WC run on 4H-zinc sulfide, started as P63mc (form 2) (remark: doubtful: the k-mesh, or the interpolation on it, may be too coarse) finished: energy relative to the P63mc (form 1) structure = 0.24 meV/atom
PET-MAD-S 1.6 (machine-learned potential) run on 2H-silicon carbide, started as wurtzite finished: energy relative to the P63mc (form 1) structure = 8.72 meV/atom